## Fe3PdNi6 (space group P21/m)
GGA-PBEsol results
v$_{L}$ (polycrystal): 5.901 km/s
polycrystalline transverse sound velocity: 2.993 km/s
Debye temperature from elastic constants: 447.5 K

## BeCd$_{3}$Se$_{4}$ (space group P$\bar{4}$3m)
r²SCAN results
v$_{L}$ (polycrystal): 3.987 km/s
polycrystalline transverse sound velocity: 1.968 km/s
Debye temperature from elastic constants: 223.5 K